Simulation summary

YNi2Ge (R-3m)
functional: r2SCAN-L
volume per atom: 16.6 Å³ per atom